When Ni6U2O11 [I4/mmm] is calculated with r2SCAN+U, the largest atomic magnetic moment is 1.66 μB, the magnetization is 0.00 T and the lowest energy among non-FM spin configurations, referenced to FM is -64.4 meV per magnetic atom. When GdMg$_3$N$_3$ [P6$_3$/mmc] is calculated with DFT (r2SCAN), the largest atomic magnetic moment is 6.91 μB, the magnetization is 0.87 T and the lowest energy among non-FM spin configurations, referenced to FM is 0.0 meV per magnetic atom.